## wurtzite GaN [P63mc], In on Ga's site next to Mn on Ga's site, charge -1, spin 5/2, about Cs symmetry, nucleus: Ga with 4 N at 1.90 to 1.96 Å, 3.16 Å from the atom with the most spin, mean of 2 alike
DD-PBE0 on HSE06 geometries results
remark: the isotropic part lacks core polarization
isotropic hyperfine parameter a(⁶⁹Ga): 8.61 MHz
b(⁶⁹Ga) (axial hf term, A∥ = a + 2b): 0.56 MHz

## β-gallium oxide [C2/m], iron at the gallium position (Fe_Ga), charge -1, spin 2, on the Ga site with 6 O at a mean 2.00 Å, about Cs symmetry, nucleus: Ga with 4 O at 1.80 to 1.88 Å, 3.28 Å from the atom with the most spin, mean of 2 alike
r2SCAN on HSE06 geometries results
remark: rough, as it's sensitive to the k-mesh; the isotropic part lacks core polarization; in a test radical the isotropic part was over 25% off the all-electron value
isotropic hyperfine parameter a(⁶⁹Ga): 6.82 MHz
b(⁶⁹Ga) (axial hf term, A∥ = a + 2b): 0.48 MHz

## ZB gallium arsenide, gallium antisite on the arsenic site complexed with oxygen at the arsenic position (Ga_As–O_As), charge 0, spin 1/2, about C1 symmetry, nucleus: Ga with 1 Ga at 2.37 Å and 3 As at 2.46 to 2.48 Å, 2.37 Å from the atom with the most spin
DFT-HSE06 results
remark: rough, as it's sensitive to the k-mesh; the isotropic part lacks core polarization
isotropic hyperfine parameter a(⁶⁹Ga): -65.0 MHz
b(⁶⁹Ga) (axial hf term, A∥ = a + 2b): -1.04 MHz